{"compound": "Cu", "space_group": "Fm-3m", "system": "cleavage through a sheet of Al on Cu sites in the (111) plane, 9.04 Al per nm² or 1 per 2 primitive cells of the plane, neutral cell, cut between atomic planes 2.06 Å apart", "method": "r2SCAN meta-GGA", "remark": "this method missed its lab check", "relaxed ΔW_sep per Al atom (bulk-to-surface E_seg, negative if embrittling) [eV]": -0.28, "relaxed (W_sep − W_sep,pure)/W_sep,pure [%]": -13.1}